Simulation summary

| compound | space group | system | functional | remark | result | observed |
|---|---|---|---|---|---|---|
| InMoO4 | Cmmm | at 600 K | r2SCAN+U | - | κL,a 6.6 W m-1 K-1; κL,b 4.3 W m-1 K-1; c-axis phonon thermal conductivity kph 12 W m-1 K-1 | - |
| sibirskite (CaBO2(OH)) | - | temperature: 300 K | DFT (r2SCAN) | - | phononic part of the thermal conductivity 5.4 W m-1 K-1; lattice thermal conductivity κl in the absence of isotopic disorder 5.5 W m-1 K-1; lattice thermal conductivity including grain-boundary scattering (100 nm grains) 4.2 W m-1 K-1; lattice component of thermal diffusivity 2.4 mm²/s; constant-volume heat capacity 2.22 MJ/(m³ K); anharmonic phonon line width in % of frequency (heat-capacity-weighted average) 2.0 | - |
| Ba3ScIrO6 | R-3c, rhombohedral | temperature: 600 K | DFT (r2SCAN) | - | κL,a 2.5 W m-1 K-1; κL,b 2.5 W m-1 K-1; c-axis phonon thermal conductivity kph 4.7 W m-1 K-1 | - |
| WSe2 | P-6m2, hexagonal | temperature: 300 K | r2SCAN+rVV10 | - | phononic part of the thermal conductivity 39 W m-1 K-1; lattice thermal conductivity κl in the absence of isotopic disorder 42 W m-1 K-1; lattice thermal conductivity including grain-boundary scattering (100 nm grains) 15 W m-1 K-1; lattice component of thermal diffusivity 21 mm²/s; constant-volume heat capacity 1.84 MJ/(m³ K); anharmonic phonon line width in % of frequency (heat-capacity-weighted average) 0.22 | WSe2 (phase not stated): thermal conductivity 0.05 W/(m K) (along c, record low value, not typical of bulk crystal) |
| FeSc2SnO6 | P1, triclinic | temperature: 300 K | r2SCAN+U | - | κL,a 8.9 W m-1 K-1; κL,b 8.8 W m-1 K-1; c-axis phonon thermal conductivity kph 8.4 W m-1 K-1 | - |
| BiNiIO6 | P-31c, trigonal | temperature: 600 K | DFT (r2SCAN) | - | phononic part of the thermal conductivity 2.5 W m-1 K-1; lattice thermal conductivity κl in the absence of isotopic disorder 2.5 W m-1 K-1; lattice thermal conductivity including grain-boundary scattering (100 nm grains) 2.2 W m-1 K-1; lattice component of thermal diffusivity 0.85 mm²/s; constant-volume heat capacity 2.99 MJ/(m³ K); anharmonic phonon line width in % of frequency (heat-capacity-weighted average) 3.4 | - |
| double perovskite La2CoPtO6 | - | temperature: 600 K | r2SCAN+U | - | phononic part of the thermal conductivity 2.5 W m-1 K-1; lattice thermal conductivity κl in the absence of isotopic disorder 2.5 W m-1 K-1; lattice thermal conductivity including grain-boundary scattering (100 nm grains) 2.1 W m-1 K-1; lattice component of thermal diffusivity 0.80 mm²/s; constant-volume heat capacity 3.10 MJ/(m³ K); anharmonic phonon line width in % of frequency (heat-capacity-weighted average) 5.3 | - |
| Sr3AcMn2O8 | Amm2, orthorhombic | temperature: 300 K | r2SCAN+U | metallic, and in good metals electrons carry most of the heat; the lattice part leaves out scattering by electrons, so may be too high | κL,a 4.7 W m-1 K-1; κL,b 4.7 W m-1 K-1; c-axis phonon thermal conductivity kph 4.1 W m-1 K-1 | - |
| LaCrIrO6 | P-31c, trigonal | temperature: 600 K | r2SCAN+U | - | phononic part of the thermal conductivity 2.4 W m-1 K-1; lattice thermal conductivity κl in the absence of isotopic disorder 2.4 W m-1 K-1; lattice thermal conductivity including grain-boundary scattering (100 nm grains) 2.1 W m-1 K-1; lattice component of thermal diffusivity 0.80 mm²/s; constant-volume heat capacity 2.93 MJ/(m³ K); anharmonic phonon line width in % of frequency (heat-capacity-weighted average) 3.0 | - |
| Sr4Mn3O10 | Cmce | at 600 K | r2SCAN+U | - | phononic part of the thermal conductivity 1.4 W m-1 K-1; lattice thermal conductivity κl in the absence of isotopic disorder 1.4 W m-1 K-1; lattice thermal conductivity including grain-boundary scattering (100 nm grains) 1.3 W m-1 K-1; lattice component of thermal diffusivity 0.45 mm²/s; constant-volume heat capacity 3.07 MJ/(m³ K); anharmonic phonon line width in % of frequency (heat-capacity-weighted average) 7.4 | - |
| Sr2CuGaO3S | P4/nmm, tetragonal | temperature: 300 K | DFT (r2SCAN) | - | phononic part of the thermal conductivity 2.8 W m-1 K-1; lattice thermal conductivity κl in the absence of isotopic disorder 2.8 W m-1 K-1; lattice thermal conductivity including grain-boundary scattering (100 nm grains) 2.3 W m-1 K-1; lattice component of thermal diffusivity 1.1 mm²/s; constant-volume heat capacity 2.45 MJ/(m³ K); anharmonic phonon line width in % of frequency (heat-capacity-weighted average) 5.1 | - |
| RuPSe | P2_1/c, monoclinic | temperature: 600 K | DFT (r2SCAN) | - | κL,a 13 W m-1 K-1; κL,b 13 W m-1 K-1; c-axis phonon thermal conductivity kph 14 W m-1 K-1 | - |
| zinc-blende CdTe | - | temperature: 300 K | r2SCAN+rVV10 | - | phononic part of the thermal conductivity 5.6 W m-1 K-1; lattice thermal conductivity κl in the absence of isotopic disorder 5.7 W m-1 K-1; lattice thermal conductivity including grain-boundary scattering (100 nm grains) 2.5 W m-1 K-1; lattice component of thermal diffusivity 4.8 mm²/s; constant-volume heat capacity 1.17 MJ/(m³ K); anharmonic phonon line width in % of frequency (heat-capacity-weighted average) 2.7 | thermal conductivity 6.3 W/(m K) (cubic, 300 K) |
| MnV2Se4 | C2/m, monoclinic | temperature: 300 K | DFT (r2SCAN) | - | phononic part of the thermal conductivity 4.3 W m-1 K-1; lattice thermal conductivity κl in the absence of isotopic disorder 4.4 W m-1 K-1; lattice thermal conductivity including grain-boundary scattering (100 nm grains) 3.2 W m-1 K-1; lattice component of thermal diffusivity 2.2 mm²/s; constant-volume heat capacity 1.94 MJ/(m³ K); anharmonic phonon line width in % of frequency (heat-capacity-weighted average) 1.3 | - |
| AuGaS2 | Cc, monoclinic | temperature: 600 K | DFT (r2SCAN) | - | κL,a 1.7 W m-1 K-1; κL,b 0.87 W m-1 K-1; c-axis phonon thermal conductivity kph 0.97 W m-1 K-1 | - |
| HoFeO3 | Pnma, orthorhombic | temperature: 300 K | r2SCAN+U | - | κL,a 5.4 W m-1 K-1; κL,b 5.1 W m-1 K-1; c-axis phonon thermal conductivity kph 5.7 W m-1 K-1 | - |